Ga1 Si1 V6 in Pm-3; PBE; mass per unit volume: 6.28 g cm⁻³; energy above the convex hull of competing phases: 3 meV per atom; cohesion energy: 5.25 eV per atom; DOS at E<sub>F</sub>: 1.83 per eV per atom
Li5AgS3 in Imm2; r2SCAN+rVV10; mass per unit volume: 2.76 g cm⁻³; energy above the convex hull of competing phases: 16 meV per atom; cohesion energy: 3.54 eV per atom